Computed values

Crystal & Symmetry & Method & Result \\
\hline
In$_4$Pt$_{13}$Sc$_6$ & Im$\bar{3}$m & r²SCAN & nearest neighbours (Pt–In) 2.70 Å; nearest neighbours (Sc–Pt) 2.79 Å \\
Fe$_{10}$O$_{29}$Sr$_{10}$ & Pmmm & r²SCAN+U & nearest neighbours (Fe–O) 1.86 Å; nearest neighbours (Sr–O) 2.62 Å \\
Ga$_3$InLa$_4$ & R$\bar{3}$m & r²SCAN & nearest neighbours (La–Ga) 3.18 Å; nearest neighbours (La–In) 3.35 Å \\
CsRh3S5 & C2/m & r²SCAN & nearest neighbours (Rh–S) 2.32 Å; nearest neighbours (Cs–S) 3.35 Å \\
La2Ni2AsP & P-6m2 & r²SCAN & nearest neighbours (Ni–As) 2.36 Å; nearest neighbours (Ni–P) 2.36 Å; nearest neighbours (La–Ni) 3.10 Å \\
Ba$_8$In$_2$Ir & C2/m & r²SCAN & nearest neighbours (Ba–Ir) 3.06 Å; nearest neighbours (Ba–In) 3.62 Å \\
CaCsFH$_2$ & P4/mmm & r²SCAN & nearest neighbours (Ca–F) 2.26 Å; nearest neighbours (Ca–H) 2.29 Å; nearest neighbours (Cs–H) 3.22 Å \\
BaFS$_2$Y & P4/mmm & r²SCAN+rVV10 & nearest neighbours (Y–F) 2.16 Å; nearest neighbours (Y–S) 2.66 Å; nearest neighbours (Ba–S) 3.43 Å \\
Al$_6$La & P4/nbm & r²SCAN & nearest neighbours (Al–Al) 2.58 Å; nearest neighbours (La–Al) 3.24 Å \\
P$_2$S$_8$Ti$_3$ & P$\bar{3}$m1 & r²SCAN+rVV10 & nearest neighbours (P–S) 2.14 Å; nearest neighbours (Ti–S) 2.41 Å \\
CrMnS$_3$Tl & P2$_1$/m & r²SCAN & nearest neighbours (Mn–S) 2.30 Å; nearest neighbours (Cr–S) 2.36 Å; nearest neighbours (Tl–S) 3.10 Å \\
Y2CuAu4Al3 & P-4m2 & r²SCAN & nearest neighbours (Au–Al) 2.44 Å; nearest neighbours (Cu–Au) 2.56 Å; nearest neighbours (Y–Au) 3.24 Å \\